First-principles data

DFT-LDA gives Li4SrSb2 [R-3m] a calculated band gap of 0.56 eV.

DD-RSH-CAM gives ordered Cd0.5Zn0.5SiP2 [I-4] a calculated band gap of 2.16 eV.

HSE predicts that SnSi3Ge3C [Cm] has a calculated band gap of 0.00 eV.

r²SCAN predicts that Zr3PtNi2Zn3 [P-62m] has a calculated band gap of 0.00 eV.

WC predicts that IrPTe [P2_13] has a calculated band gap of 0.85 eV.

HISS predicts that BiInSb2Se6 [Imm2] has a calculated band gap of 0.00 eV.

r²SCAN predicts that germanium oxide (GeO2) [Pna2_1] (+0.5% axial strain in the [100] direction) has a calculated band gap of 4.40 eV. Measurements on unstrained GeO2 (rutile, P42/mnm) find a band gap of 4.68 eV.

r²SCAN predicts that Al5Ga [C2] has a calculated band gap of 0.00 eV.

AM05 gives ordered Mg0.5Zn0.5Se [R-3m] (-1% (0001) biaxial strain) a calculated band gap of 0.24 eV.

r²SCAN gives LiHgN [R3m] a calculated band gap of 0.00 eV.

HSE predicts that Ag3AsSe4 [P-43m] (-0.8% (111) biaxial strain) (remark: doubtful) has a calculated band gap of 0.40 eV.

TPSSh gives AlGa2PAs2 [I-4m2] (+1% axial strain in the [100] direction) a calculated band gap of 1.98 eV.

BEEF-vdW predicts that ordered ZrS1.25Se0.75 [Pm] has a calculated band gap of 0.68 eV.

HSE gives Mg2HfO4 [C2/m] (-2.25% biaxial strain in the (100) plane) a calculated band gap of 5.67 eV.

r²SCAN predicts that NiCu [Pmma] has a calculated band gap of 0.00 eV.

SOGGA gives HfSnO4 [C2/c] a calculated band gap of 3.12 eV.

GGA-PBEsol gives α-titanium (+1% axial strain in the [0001] direction) a calculated band gap of 0.00 eV. As measured, unstrained Ti (P63/mmc) has a band gap of 0 eV (a metal, no gap).

HSE gives Ag2Sn [Cmcm] a calculated band gap of 0.00 eV.

HISS gives CaAg3Ga2 [Cmmm] (+2% biaxial strain parallel to (001), zero out-of-plane strain) a calculated band gap of 0.00 eV.

HISS+SOC predicts that BaCaIrAgN [Imma] (+0.5% (001) biaxial strain) has a calculated band gap of 0.00 eV.

GW (G₀W₀@PBEsol) predicts that HgBeZn2S2Se2 [P2] has a calculated band gap of 1.98 eV.

HSE gives Ta2AsP [Pmc21] (on the lattice of Mo2AsP) a calculated band gap of 0.00 eV.

GW (G₀W₀@r2SCAN) gives Mg2TaN3 [Cmc21] a calculated band gap of 4.58 eV.

r2SCANh gives KTlGeCl6 [F-43m] (lattice parameters set to CsKGeCl6 values) a calculated band gap of 3.35 eV.